First-principles data

According to r2SCAN on r2SCAN+rVV10 geometries, a surface Hf atom (bonded to 6 O, and to Cl of the adsorbate; 1.3 Å below the adsorbate-free surface's top heavy atom) beside the adsorbed product of the step MoO2Cl2 → MoO2Cl* + Cl* on bare monoclinic HfO2(-111) (coverage 0.76 per nm²) (remark: the product may have lower forms) has a Bader charge of Hf (ground state) of 2.62 e and a Bader charge of Hf (with the core hole, counting its charge) of 2.74 e.